Simulation summary

## Rb₂Li₂PtO₄ [C2/m]
DFT-PBEsol results
remark: doubtful
mean high-frequency relative permittivity: 4.676
n_avg (long-wavelength limit, mean over directions): 2.162

## YSc₂In₃Te₄S₂ [C2]
DFT-PBEsol results
remark: doubtful
mean high-frequency relative permittivity: 15.06
n_avg (long-wavelength limit, mean over directions): 3.881